Formula & Case & Theory & Remark & ΔE_rxn per molecule (vs uncoated surface + gas, negative if favourable) [eV] \\
\hline
bare RuAl(110) & ordered monolayer of the alcohol C12H26O (R-OH → RO* + ½ H2, R = dodecyl), 5.32 molecules per nm², 2 per cell & optB88-vdW on rev-vdW-DF2 geometries & not checked against measurements; r2SCAN+rVV10's magnetism here may be an artefact & -2.36 \\
clean (101) facet of anatase-phase TiO2 & ordered monolayer of the phosphonic acid C11H26NO3P (R-PO(OH)2 → RPO3H* + H*, R = 11-aminoundecyl, H* on a surface anion), 2.58 molecules per nm², 1 per cell & r2SCAN+rVV10 on rev-vdW-DF2 geometries & not checked against measurements & -3.44 \\